First-principles data

## Sn2S5 [C2/m, no. 12]
DFT-HSE06 results
calculated lowest direct band-gap energy E_dir: 1.739 eV

## Mg2CuAlSe4 [I-42m, no. 121], -3% isotropic strain within the (100) plane
DFT-r2SCAN results
calculated lowest direct band-gap energy E_dir: 2.016 eV